Relaxed structures from a DFT study of interstitial Ca at the 90° Shockley partial in Si (Fd-3m)

They can include metastable forms and reference structures, such as a clean host or a free molecule. Learned potentials proposed many of the starting structures, and made any amorphous part.

The defect in the dipole's cell (CaSi576, charge +2), relaxed in r2SCAN:
577
Lattice="18.8602 -18.9094 0.0129 21.0645 18.9094 -0.0214 0 0 15.3992" pbc="T T T"
Si 19.662 -16.149 0.01
Si 21.846 -15.345 0.015
Si 21.747 -12.989 0.011
Si 17.306 -12.196 0.012
Si 23.931 -12.16 0.011
Si 10.55 -9.857 0.011
Si 17.266 -9.832 0.009
Si 23.901 -9.819 0.007
Si 19.491 -9.05 0.009
Si 19.514 -6.691 0.01
Si 26.124 -6.699 0.001
Si 8.261 -5.885 0.008
Si 15.069 -5.895 0.003
Si 21.741 -5.904 0.007
Si 28.339 -5.935 0.024
Si 28.381 -3.588 0.029
Si 15.163 -3.529 0.003
Si 21.837 -3.546 0.007
Si 3.689 -2.76 0.019
Si 17.435 -2.755 0.003
Si 24.07 -2.758 -0.004
Si 17.727 -0.405 0.012
Si 1.104 0.398 0.023
Si 20.249 2.749 0.005
Si 7.345 2.79 0
Si 13.743 2.896 0.017
Si 22.497 3.546 0.002
Si 15.95 3.608 0.007
Si 36.251 3.561 -0.006
Si 16.013 5.943 0.01
Si 22.61 5.903 0.003
Si 29.35 5.862 0.005
Si 18.223 6.713 0.004
Si 24.854 6.68 0.003
Si 24.891 9.046 0.002
Si 11.644 9.063 -0.008
Si 18.248 9.058 0.006
Si 13.848 9.826 0.028
Si 20.456 9.847 -0.001
Si 27.126 9.827 0.011
Si 20.428 12.201 -0.004
Si 27.105 12.203 0
Si 16.021 12.942 -0.005
Si 22.636 12.992 -0.005
Si 22.547 15.35 -0.009
Si 18.112 16.129 -0.007
Si 3.365 -0.4 0.078
Si 7.635 0.427 0.07
Si 13.827 12.16 0.062
Si 30.599 -2.853 0.166
Si 13.347 0.614 0.262
Si 31.13 -0.6 0.672
Si 11.135 0.617 1.254
Si 33.389 -0.604 1.671
Si 11.719 -3.424 1.804
Si 10.58 2.868 1.76
Si 16.367 -16.144 1.917
Si 18.561 -15.337 1.936
Si 18.437 -12.982 1.933
Si 25.029 -12.959 1.922
Si 13.914 -12.245 1.929
Si 20.643 -12.195 1.935
Si 13.897 -9.853 1.926
Si 20.6 -9.84 1.931
Si 27.188 -9.82 1.907
Si 16.138 -9.058 1.936
Si 29.406 -9.097 1.928
Si 9.43 -9.041 1.939
Si 22.807 -9.046 1.934
Si 29.398 -6.777 1.935
Si 16.164 -6.683 1.939
Si 22.823 -6.698 1.932
Si 9.436 -6.636 1.928
Si 18.411 -5.907 1.936
Si 25.038 -5.923 1.926
Si 11.687 -5.824 1.867
Si 25.107 -3.574 1.926
Si 4.841 -3.537 1.948
Si 18.509 -3.543 1.939
Si 33.751 -2.903 1.942
Si 20.758 -2.753 1.929
Si 14.054 -2.7 1.907
Si 27.477 -0.475 1.869
Si 21.026 -0.401 1.911
Si 23.294 0.39 1.86
Si 37.751 0.407 1.897
Si 23.603 2.738 1.917
Si 30.261 2.709 1.938
Si 4.086 2.76 1.932
Si 16.961 2.757 1.937
Si 32.766 3.43 1.875
Si 19.186 3.549 1.933
Si 25.895 3.494 1.91
Si 6.235 3.608 1.904
Si 12.712 3.732 1.921
Si 32.725 5.837 1.914
Si 19.293 5.903 1.929
Si 25.979 5.87 1.918
Si 12.735 6.039 1.931
Si 14.949 6.741 1.936
Si 21.516 6.698 1.927
Si 8.346 6.768 1.862
Si 28.266 9.031 1.936
Si 14.954 9.069 1.948
Si 21.555 9.057 1.927
Si 17.153 9.848 1.931
Si 23.779 9.845 1.925
Si 17.122 12.191 1.93
Si 23.759 12.209 1.923
Si 19.317 12.98 1.923
Si 25.982 13.006 1.925
Si 19.23 15.328 1.91
Si 21.412 16.138 1.915
Si 21.115 18.498 1.921
Si 31.592 -6.014 2.026
Si 27.326 -2.829 1.954
Si 7.063 -2.707 1.955
Si 14.525 -0.372 2.009
Si 4.49 0.413 2
Si 16.741 0.403 1.961
Si 28.24 6.629 1.956
Si 31.574 -3.688 2.095
Si 6.801 -0.341 2.106
Si 29.64 0.312 2.228
Si 11.233 -0.342 3.461
Si 34.449 0.318 3.712
Ca 31.836 1.218 3.709
Si 9.472 3.684 3.695
Si 26.089 -9.075 3.84
Si 12.779 -9.03 3.844
Si 12.792 -6.63 3.823
Si 10.66 -2.649 3.752
Si 24.25 -0.411 3.827
Si 36.705 -0.449 3.802
Si 1.121 0.405 3.848
Si 26.461 0.368 3.786
Si 13.683 2.784 3.827
Si 34.131 2.776 3.804
Si 22.512 3.542 3.843
Si 36.333 3.577 3.831
Si 22.622 5.905 3.846
Si 9.453 6.009 3.764
Si 24.868 6.685 3.842
Si 24.908 9.06 3.844
Si 20.419 12.191 3.85
Si 27.149 12.251 3.845
Si 22.625 12.982 3.847
Si 22.53 15.338 3.842
Si 18.137 16.109 3.845
Si 19.665 -16.147 3.868
Si 21.848 -15.341 3.869
Si 15.089 -12.977 3.854
Si 21.742 -12.991 3.861
Si 17.314 -12.198 3.859
Si 23.934 -12.195 3.857
Si 10.548 -9.863 3.86
Si 23.89 -9.853 3.855
Si 17.27 -9.837 3.857
Si 19.495 -9.056 3.857
Si 19.516 -6.698 3.856
Si 26.083 -6.749 3.851
Si 28.299 -6.054 3.857
Si 15.053 -5.869 3.863
Si 21.74 -5.907 3.856
Si 8.324 -5.805 3.862
Si 28.307 -3.749 3.869
Si 21.833 -3.553 3.852
Si 34.831 -3.613 3.885
Si 15.123 -3.492 3.869
Si 8.314 -3.39 3.853
Si 3.665 -2.769 3.864
Si 24.058 -2.766 3.85
Si 17.415 -2.742 3.866
Si 3.35 -0.408 3.87
Si 17.713 -0.393 3.922
Si 13.428 0.426 3.9
Si 19.983 0.397 3.872
Si 20.262 2.748 3.854
Si 26.955 2.691 3.874
Si 7.3 2.892 3.856
Si 15.898 3.556 3.857
Si 29.355 5.83 3.914
Si 15.99 5.908 3.86
Si 31.606 6.641 3.852
Si 18.205 6.69 3.853
Si 11.644 6.774 3.853
Si 18.237 9.04 3.852
Si 11.639 9.094 3.86
Si 13.856 9.818 3.88
Si 20.445 9.836 3.852
Si 27.148 9.859 3.852
Si 13.843 12.141 3.915
Si 16.024 12.952 3.866
Si 30.443 -2.889 4.024
Si 29.292 3.424 3.981
Si 7.709 0.603 4.123
Si 29.79 -0.67 4.552
Si 9.911 0.608 5.124
Si 27.611 -0.632 5.545
Si 10.447 2.852 5.628
Si 11.709 -3.435 5.737
Si 33.432 -0.444 5.739
Si 37.747 0.401 5.74
Si 8.361 6.748 5.715
Si 16.338 -16.153 5.806
Si 18.54 -15.349 5.796
Si 18.426 -12.992 5.79
Si 25.028 -12.945 5.796
Si 13.95 -12.206 5.784
Si 20.634 -12.205 5.788
Si 20.589 -9.851 5.786
Si 13.916 -9.828 5.768
Si 27.194 -9.829 5.761
Si 22.796 -9.063 5.78
Si 29.4 -9.067 5.796
Si 9.429 -9.047 5.787
Si 16.153 -9.047 5.78
Si 16.177 -6.68 5.777
Si 22.807 -6.718 5.782
Si 29.393 -6.745 5.806
Si 9.435 -6.646 5.783
Si 25.017 -5.954 5.778
Si 31.598 -6.002 5.845
Si 18.421 -5.906 5.781
Si 11.681 -5.832 5.761
Si 4.825 -3.554 5.78
Si 25.064 -3.621 5.781
Si 18.522 -3.548 5.779
Si 27.274 -2.921 5.778
Si 20.771 -2.753 5.781
Si 33.707 -2.808 5.786
Si 7.033 -2.711 5.77
Si 14.015 -2.695 5.817
Si 21.044 -0.403 5.793
Si 4.328 0.407 5.823
Si 16.581 0.409 5.845
Si 23.279 0.404 5.779
Si 4.089 2.771 5.783
Si 16.949 2.751 5.784
Si 23.583 2.751 5.779
Si 19.182 3.542 5.776
Si 25.856 3.53 5.781
Si 32.889 3.509 5.788
Si 6.244 3.63 5.8
Si 12.659 3.586 5.754
Si 12.703 5.931 5.763
Si 19.291 5.9 5.777
Si 25.964 5.895 5.777
Si 32.788 5.888 5.765
Si 14.914 6.698 5.785
Si 21.518 6.689 5.773
Si 28.22 6.665 5.808
Si 14.936 9.038 5.801
Si 21.554 9.048 5.774
Si 28.257 9.051 5.783
Si 17.144 9.816 5.778
Si 23.779 9.833 5.771
Si 17.125 12.158 5.777
Si 23.754 12.197 5.769
Si 19.313 12.977 5.776
Si 25.975 12.991 5.769
Si 19.235 15.332 5.78
Si 21.42 16.141 5.771
Si 21.141 18.506 5.755
Si 31.573 -3.675 5.901
Si 6.535 -0.376 5.883
Si 14.26 -0.333 5.946
Si 30.622 2.691 5.945
Si 31.16 0.307 6.268
Si 9.817 -0.374 7.308
Si 10.41 -2.682 7.595
Si 24.425 -0.416 7.645
Si 26.743 0.334 7.563
Si 34.525 0.374 7.624
Si 9.468 3.676 7.587
Si 9.444 5.999 7.641
Si 19.66 -16.15 7.724
Si 21.845 -15.346 7.72
Si 15.081 -12.991 7.715
Si 21.746 -12.99 7.714
Si 17.303 -12.198 7.715
Si 23.93 -12.161 7.712
Si 10.552 -9.864 7.711
Si 17.265 -9.834 7.711
Si 23.899 -9.82 7.709
Si 12.787 -9.052 7.695
Si 19.49 -9.051 7.711
Si 26.107 -9.041 7.686
Si 12.814 -6.666 7.672
Si 19.514 -6.692 7.711
Si 26.121 -6.703 7.702
Si 8.261 -5.885 7.707
Si 15.069 -5.896 7.704
Si 21.742 -5.904 7.709
Si 28.334 -5.94 7.726
Si 28.371 -3.596 7.739
Si 34.814 -3.636 7.692
Si 8.188 -3.511 7.697
Si 15.164 -3.53 7.703
Si 21.839 -3.546 7.71
Si 3.689 -2.76 7.721
Si 17.436 -2.756 7.704
Si 24.074 -2.759 7.705
Si 17.727 -0.406 7.713
Si 36.735 -0.42 7.67
Si 1.105 0.398 7.741
Si 19.963 0.4 7.696
Si 20.249 2.749 7.705
Si 27 2.692 7.666
Si 34.034 2.705 7.722
Si 7.345 2.79 7.701
Si 13.742 2.896 7.716
Si 22.498 3.546 7.705
Si 15.95 3.608 7.706
Si 36.242 3.556 7.708
Si 29.36 5.843 7.719
Si 16.013 5.944 7.71
Si 22.611 5.904 7.703
Si 31.612 6.642 7.697
Si 11.647 6.741 7.683
Si 18.222 6.713 7.703
Si 24.855 6.679 7.705
Si 24.891 9.045 7.701
Si 11.643 9.063 7.692
Si 18.247 9.059 7.706
Si 13.847 9.827 7.726
Si 20.455 9.847 7.699
Si 27.126 9.827 7.711
Si 20.428 12.2 7.701
Si 27.106 12.203 7.699
Si 16.021 12.938 7.691
Si 22.635 12.992 7.696
Si 22.548 15.35 7.697
Si 18.112 16.126 7.693
Si 3.366 -0.4 7.785
Si 7.635 0.427 7.771
Si 29.3 3.449 7.779
Si 13.825 12.161 7.761
Si 30.589 -2.88 7.87
Si 13.346 0.614 7.961
Si 31.139 -0.659 8.44
Si 11.135 0.617 8.954
Si 33.36 -0.616 9.385
Si 11.719 -3.424 9.504
Si 10.58 2.868 9.459
Si 16.338 -16.147 9.644
Si 18.537 -15.342 9.643
Si 18.431 -12.987 9.637
Si 25.029 -12.959 9.623
Si 13.903 -12.252 9.636
Si 20.637 -12.196 9.636
Si 13.896 -9.86 9.627
Si 20.599 -9.841 9.632
Si 27.187 -9.82 9.608
Si 16.135 -9.061 9.638
Si 29.404 -9.098 9.628
Si 9.431 -9.042 9.638
Si 22.807 -9.043 9.634
Si 29.398 -6.779 9.637
Si 16.164 -6.685 9.64
Si 22.829 -6.694 9.633
Si 9.437 -6.637 9.626
Si 18.41 -5.907 9.637
Si 25.045 -5.914 9.627
Si 11.687 -5.824 9.566
Si 25.129 -3.562 9.63
Si 4.84 -3.537 9.649
Si 18.51 -3.544 9.64
Si 33.752 -2.908 9.638
Si 20.76 -2.753 9.631
Si 14.054 -2.7 9.607
Si 21.029 -0.401 9.614
Si 27.598 -0.437 9.594
Si 23.299 0.391 9.567
Si 37.717 0.402 9.62
Si 23.606 2.739 9.617
Si 4.086 2.759 9.635
Si 16.96 2.758 9.635
Si 32.736 3.392 9.627
Si 25.899 3.495 9.617
Si 6.235 3.608 9.605
Si 19.184 3.55 9.631
Si 12.712 3.732 9.621
Si 32.726 5.805 9.617
Si 19.292 5.905 9.629
Si 25.981 5.87 9.618
Si 12.735 6.039 9.631
Si 14.948 6.743 9.635
Si 21.515 6.699 9.626
Si 8.346 6.767 9.562
Si 28.266 9.033 9.634
Si 14.952 9.071 9.647
Si 21.554 9.058 9.627
Si 17.151 9.849 9.63
Si 23.778 9.845 9.624
Si 17.119 12.192 9.631
Si 23.759 12.209 9.624
Si 19.312 12.986 9.625
Si 25.982 13.007 9.624
Si 19.219 15.335 9.62
Si 21.404 16.14 9.617
Si 21.09 18.498 9.627
Si 31.591 -6.02 9.727
Si 27.346 -2.793 9.664
Si 7.063 -2.708 9.655
Si 14.524 -0.372 9.708
Si 4.492 0.413 9.704
Si 16.739 0.404 9.66
Si 30.388 2.642 9.734
Si 28.243 6.634 9.659
Si 31.578 -3.697 9.805
Si 6.802 -0.341 9.807
Si 29.788 0.345 10.045
Si 11.233 -0.342 11.16
Si 34.264 0.34 11.394
Si 9.473 3.684 11.395
Si 26.09 -9.071 11.54
Si 12.777 -9.03 11.543
Si 12.792 -6.63 11.522
Si 24.065 -2.762 11.549
Si 10.66 -2.649 11.452
Si 24.277 -0.408 11.523
Si 36.576 -0.421 11.491
Si 1.111 0.403 11.546
Si 26.495 0.369 11.478
Si 33.997 2.705 11.52
Si 13.683 2.784 11.527
Si 22.508 3.544 11.539
Si 36.22 3.536 11.533
Si 22.621 5.906 11.545
Si 9.452 6.008 11.464
Si 31.607 6.639 11.547
Si 24.867 6.687 11.539
Si 24.908 9.062 11.543
Si 27.146 9.864 11.548
Si 20.416 12.193 11.55
Si 27.148 12.254 11.543
Si 22.623 12.983 11.546
Si 22.525 15.339 11.542
Si 18.114 16.143 11.543
Si 19.659 -16.147 11.567
Si 21.843 -15.341 11.569
Si 15.073 -13.008 11.554
Si 21.74 -12.991 11.561
Si 17.296 -12.211 11.558
Si 23.932 -12.194 11.557
Si 10.549 -9.867 11.558
Si 23.891 -9.852 11.555
Si 17.265 -9.847 11.556
Si 19.49 -9.06 11.557
Si 19.517 -6.701 11.556
Si 26.089 -6.745 11.551
Si 28.304 -6.044 11.557
Si 15.053 -5.869 11.562
Si 21.741 -5.907 11.555
Si 8.324 -5.805 11.56
Si 28.325 -3.738 11.568
Si 21.839 -3.552 11.551
Si 34.824 -3.615 11.588
Si 15.122 -3.492 11.568
Si 8.315 -3.39 11.552
Si 3.661 -2.769 11.564
Si 17.414 -2.742 11.565
Si 3.343 -0.409 11.569
Si 17.711 -0.392 11.62
Si 13.428 0.427 11.6
Si 19.979 0.399 11.569
Si 20.259 2.75 11.552
Si 26.973 2.696 11.572
Si 7.301 2.892 11.555
Si 15.898 3.558 11.556
Si 29.355 5.827 11.609
Si 15.99 5.91 11.559
Si 18.204 6.692 11.553
Si 11.644 6.774 11.553
Si 18.235 9.042 11.552
Si 11.638 9.093 11.56
Si 13.856 9.816 11.581
Si 20.444 9.838 11.552
Si 13.842 12.139 11.617
Si 16.02 12.953 11.567
Si 30.458 -2.871 11.733
Si 29.311 3.428 11.668
Si 7.711 0.603 11.823
Si 29.897 -0.623 12.248
Si 9.912 0.608 12.824
Si 27.676 -0.622 13.22
Si 10.448 2.852 13.327
Si 11.709 -3.434 13.437
Si 33.414 -0.435 13.422
Si 37.71 0.396 13.406
Si 8.36 6.748 13.414
Si 21.115 18.507 13.443
Si 16.317 -16.155 13.478
Si 18.523 -15.353 13.489
Si 18.422 -12.996 13.485
Si 25.028 -12.944 13.495
Si 13.947 -12.201 13.476
Si 20.63 -12.206 13.486
Si 20.589 -9.851 13.484
Si 13.918 -9.826 13.466
Si 27.195 -9.828 13.46
Si 22.797 -9.061 13.479
Si 29.4 -9.066 13.495
Si 9.428 -9.045 13.483
Si 16.153 -9.046 13.478
Si 16.178 -6.679 13.476
Si 22.812 -6.716 13.481
Si 29.396 -6.744 13.503
Si 9.435 -6.644 13.483
Si 31.599 -6.001 13.549
Si 18.422 -5.905 13.479
Si 25.022 -5.948 13.475
Si 11.681 -5.831 13.46
Si 4.825 -3.554 13.479
Si 25.078 -3.613 13.478
Si 18.523 -3.547 13.477
Si 27.287 -2.903 13.469
Si 20.77 -2.753 13.476
Si 33.705 -2.796 13.489
Si 7.032 -2.711 13.468
Si 14.015 -2.694 13.516
Si 21.042 -0.403 13.486
Si 4.328 0.407 13.518
Si 16.58 0.41 13.544
Si 23.275 0.405 13.462
Si 4.09 2.771 13.479
Si 16.948 2.752 13.483
Si 23.577 2.753 13.473
Si 19.182 3.543 13.475
Si 25.846 3.533 13.463
Si 32.862 3.52 13.467
Si 6.245 3.63 13.498
Si 12.659 3.586 13.454
Si 12.703 5.931 13.463
Si 19.29 5.901 13.476
Si 25.962 5.898 13.474
Si 32.79 5.89 13.464
Si 14.914 6.698 13.486
Si 21.518 6.69 13.472
Si 28.215 6.679 13.492
Si 14.937 9.037 13.502
Si 21.554 9.049 13.472
Si 28.255 9.06 13.479
Si 17.143 9.818 13.479
Si 23.779 9.833 13.47
Si 17.123 12.16 13.478
Si 23.754 12.197 13.467
Si 19.308 12.985 13.473
Si 25.975 12.991 13.468
Si 19.223 15.342 13.468
Si 21.411 16.144 13.468
Si 31.579 -3.677 13.602
Si 6.535 -0.376 13.581
Si 14.26 -0.333 13.646
Si 30.64 2.683 13.563
Si 31.231 0.38 13.878
Si 9.817 -0.374 15.007
Si 26.726 0.332 15.212
Si 10.41 -2.682 15.294
Si 24.412 -0.414 15.33
Si 34.535 0.38 15.295
Si 9.468 3.676 15.286
Si 9.444 5.999 15.34
Si 15.084 -12.987 15.405
Si 12.787 -9.05 15.392
Si 26.109 -9.039 15.385
Si 12.814 -6.664 15.372
Si 34.812 -3.63 15.389
Si 8.188 -3.511 15.396
Si 36.741 -0.417 15.363
Si 19.963 0.4 15.392
Si 26.98 2.692 15.35
Si 34.043 2.713 15.379
Si 29.271 3.474 15.353
Si 11.647 6.741 15.383
Si 31.607 6.652 15.382
